| compound | space group | system | method | electron effective mass m* [m_0] |
|---|---|---|---|---|
| tetragonal BiOCl | P4/nmm | sheet, 1 layer | rev-vdW-DF2 | 0.28 |